Computed values

| formula | symmetry | system | experiment | method | remark | result |
|---|---|---|---|---|---|---|
| (010)-oriented ordered NbAs0.5P0.5 surface | Imm2, orthorhombic | film thickness 6.8 Å | - | r²SCAN | doubtful: it includes the strain energy of another functional's geometry | surface energy per unit area 2.54 J/m² |
| MoSeTe | Pmn2_1, orthorhombic | isolated sheet, 1L | - | rVV10 | - | heat of formation -0.24 eV atom⁻¹ |
| PtNi2 | - | (110)-cut slab, approx. thickness: 8 Å, orientation: {100} (parent cubic basis), substitution: Pd for outermost Pt | - | PBEsol | - | density of states N(E) averaged over approximately E_F ± 0.2 eV 1.696 states/eV per atom; spin polarization around the Fermi energy -67.64 %; maximum local spin moment 0.758 μB |
| (100)-oriented LaCu2Si2 surface | I4/mmm, tetragonal | film thickness 8.2 Å | - | rSCAN | - | density of states N(E) averaged over approximately E_F ± 0.2 eV 0.453 states/eV per atom |
| (110)-oriented B2 cobalt aluminide surface | - | film thickness 6.0 Å | - | PBEsol | - | average nearest-neighbour interatomic distance 2.414 Å; extent of the slab's atomic coordinates along the surface normal 4.154 Å; min. internuclear distance 2.381 Å |
| Co3Se4 | - | (001) film, about 11 Å thick | - | LDA | - | E_vac − E_F 5.27 eV |
| galena (PbS) | Fm-3m | (110) surface, 4.3 Å film | - | PBE | - | average nearest-neighbour interatomic distance 2.727 Å; extent of the slab's atomic coordinates along the surface normal 2.025 Å; min. internuclear distance 2.727 Å |
| AuCu3-type ScIn3 | Pm-3m, cubic | - | - | PW91 | doubtful | mean Fermi velocity ⟨v_F⟩ 5.794 10⁵ m/s |
| L21 Co2MnGa | - | Zn on the Ga site, site fraction 1/8 | - | PBE | doubtful | density of states N(E) averaged over approximately E_F ± 0.4 eV 0.689 states/eV per atom; spin polarization around the Fermi energy 54.10 % |
| PtSeTe | P3m1 | (11-20) surface, 5.9 Å film | - | PBEsol | - | surface energy per unit area 0.86 J/m² |
| cadmium iodide (CdI2) | R3m, rhombohedral | isolated sheet, 2 layers thick | - | r2SCAN+rVV10 | - | electron effective mass m* 0.45 m0 |
| (110)-oriented B2 HfCo surface | - | film thickness 13.2 Å | - | r²SCAN | not the ground state; doubtful: it includes the strain energy of another functional's geometry | surface energy per unit area 2.22 J/m² |
| cubic tin dioxide | Pa-3, cubic | Cr on the Sn site, site fraction 1/8 | - | optB88-vdW | - | total spin moment m_s of the cell 2 μB; maximum local spin moment 2.012 μB |
| TaMoS3Te | P3m1, trigonal | neutral Te on the Mo site, supercell size: 24 atoms | - | PBE+D3(BJ) | - | density of states N(E) averaged over approximately E_F ± 0.4 eV 0.472 states/eV per atom |
| Na3In2CoO6 | C2/m, monoclinic | - | - | PBEsol+U | - | computed widest DOS gap near the Fermi level E_F 2.222 eV; computed electronic gap between occupied and empty levels 2.222 eV |
| Zr2AlN3 | I4/mmm, tetragonal | - | - | r²SCAN | - | density of states N(E) averaged over approximately E_F ± 0.2 eV 0.187 states/eV per atom |
| Y2Si3N4O3 melilite | - | - | - | PBEsol | - | computed energy gap 2.72 eV |
| cubic Laves phase Au2Bi | - | neutral Bi-site vacancy, 24-atom supercell, Bi-rich conditions | - | PET-OMat-S (machine-learned potential) | - | formation enthalpy 0.77 eV |
| Fe3Pt6Ni2Ag | C2/m, monoclinic | - | - | WC | doubtful: it includes the strain energy of another functional's geometry | heat of formation -0.12 eV atom⁻¹ |
| Mg2GeSiO6 | R3 | neutral O vacancy (site 2 of 2), 40-atom cell | - | HSE06@PBE | - | computed widest DOS gap near the Fermi level E_F 3.986 eV; computed electronic gap between occupied and empty levels 3.986 eV |
| NbMoAl10 | R-3, rhombohedral | Sn on the Al site (next to 9 Al and 3 Mo), site fraction 1/40 | - | PBEsol | doubtful: it includes the strain energy of another functional's geometry | substitution energy E_sub 0.89 eV |
| Cd3SSeTe | P3m1, trigonal | neutral native Se interstitial, vs. pure elements, 24 atoms/cell | - | PET-MAD-S 1.6 (machine-learned potential) | - | formation enthalpy 1.30 eV |
| ZrNCl | R-3m | neutral O interstitial, 24-atom cell, from the pure elements | - | r²SCAN | doubtful: it includes the strain energy of another functional's geometry | formation enthalpy 1.01 eV |
| HfO2 | P42/nmc | - | HfO2 (phase not stated): band gap = 5.8 eV (approximate value) | HSE06 | - | computed widest DOS gap near the Fermi level E_F 6.298 eV; computed electronic gap between occupied and empty levels 6.298 eV |
| theta-Al2O3 | C2/m | (100) surface, 11.6 Å film | Al2O3 (phase not stated): mean surface energy = 0.905 J/m² (face) | rigid-ion Morse (force field) | - | surface energy per unit area 1.72 J/m² |
| (110)-oriented rocksalt hafnium carbide surface | Fm-3m, cubic | film thickness 4.8 Å | HfC (Fm-3m): work function = 3.47 eV (298 K) | PBE | - | E_vac − E_F 3.58 eV |
| (111)-oriented fluorite-type titanium hydride surface | - | film thickness 7.7 Å | - | r²SCAN | - | density of states N(E) averaged over approximately E_F ± 0.2 eV 0.656 states/eV per atom |
| Ge5Si | P3m1 | P substituting for Si (site 2 of 2), 1 in 6 | - | SevenNet-0 (machine-learned potential) | - | substitution energy E_sub 0.06 eV |
| K4NaAgCl6 | Cmmm, orthorhombic | - | - | PBE+D3 | - | computed energy gap 2.74 eV |
| Li4Ag2PbBi | R3m | - | - | PBEsol | - | heat of formation -0.34 eV atom⁻¹ |
| (110)-oriented chalcopyrite zinc germanium arsenide surface | - | film thickness 6.1 Å | - | PBE | - | surface energy per unit area 0.59 J/m² |
| ThRu2Ge2 | I4/mmm | - | - | r2SCAN+rVV10 | - | V/N 18.1 Å3/atom |